Simulation summary

Crystal, System, Functional, Remark, Initial-state In 1s binding-energy shift (relative to its element's mean in the defect-free film) [eV], Initial-state In 1s binding-energy shift (relative to the same atom without the defect) [eV]
amorphous InGaZnO4 of low density (4.75 g/cm³), "In atom (bonded to 4 O and 1 H; to 6 O without the defect; 1.91 Å from the defect) at an O vacancy holding one H (charge -1; as H on metal; the missing O was bonded to 1 In and 3 Zn; nearest metals Zn at 1.7 Å, In at 2.0 Å, Zn at 2.3 Å, Zn at 3.1 Å and Zn at 3.2 Å)", DFT (r2SCAN), "not checked against measurements; a learned potential made the glass; it may ionize in a larger cell; metals trap two of the electrons, and in HSE06 such forms are almost never as stable as charge +1; without the cell's charged background, about 0.2 eV higher per unit of positive charge; with the core hole its sign may differ", 0.55, 0.27